DFT results

Formula; Space group; System; Method; Computed minimum direct band gap [eV]
TiSi₂O₆; C222; at 5 GPa; r²SCAN; 4.939